Computed values

CsCl-type CoGa
functional: r²SCAN
rms Fermi velocity: 5.49 10⁵ m/s
plasma energy along the a direction: 4.61 eV
unscreened plasma frequency along b: 4.61 eV
Drude plasma frequency for E ∥ c: 4.61 eV

Sc₂WC₂ [C2/c]
functional: r²SCAN
rms Fermi velocity: 3.59 10⁵ m/s
plasma energy along the a direction: 3.21 eV
unscreened plasma frequency along b: 2.79 eV
Drude plasma frequency for E ∥ c: 3.05 eV

ScMoSi [P4/nmm]
functional: r²SCAN
rms Fermi velocity: 4.01 10⁵ m/s
plasma energy along the a direction: 4.58 eV
unscreened plasma frequency along b: 4.58 eV
Drude plasma frequency for E ∥ c: 3.34 eV

NiBe2 [Fddd]
functional: r²SCAN
rms Fermi velocity: 5.98 10⁵ m/s

Ca3Al2Ge2 [Immm]
functional: r²SCAN
rms Fermi velocity: 5.18 10⁵ m/s
plasma energy along the a direction: 3.16 eV
unscreened plasma frequency along b: 3.10 eV
Drude plasma frequency for E ∥ c: 0.93 eV

Ta₂B [I4/mcm]
functional: r²SCAN
rms Fermi velocity: 5.02 10⁵ m/s
plasma energy along the a direction: 3.69 eV
unscreened plasma frequency along b: 3.69 eV
Drude plasma frequency for E ∥ c: 6.03 eV

ZrBe₂ [P6/mmm]
functional: r²SCAN
rms Fermi velocity: 4.81 10⁵ m/s

LiMgAg₃ [P2₁/m]
functional: r²SCAN
rms Fermi velocity: 10.77 10⁵ m/s
plasma energy along the a direction: 6.91 eV
unscreened plasma frequency along b: 7.55 eV
Drude plasma frequency for E ∥ c: 6.50 eV

Li₂CuSn [Fm3̄m]
functional: r²SCAN
rms Fermi velocity: 10.81 10⁵ m/s
plasma energy along the a direction: 7.51 eV
unscreened plasma frequency along b: 7.51 eV
Drude plasma frequency for E ∥ c: 7.51 eV

Zr₂InC MAX phase
functional: r²SCAN
rms Fermi velocity: 6.33 10⁵ m/s
plasma energy along the a direction: 4.51 eV
unscreened plasma frequency along b: 4.51 eV
Drude plasma frequency for E ∥ c: 1.81 eV

CsNb₄O₅F [P4/mmm]
functional: r²SCAN
rms Fermi velocity: 4.41 10⁵ m/s

HfNb₂C₃ [P3̄m1]
functional: r²SCAN
rms Fermi velocity: 7.16 10⁵ m/s
plasma energy along the a direction: 5.68 eV
unscreened plasma frequency along b: 5.68 eV
Drude plasma frequency for E ∥ c: 4.85 eV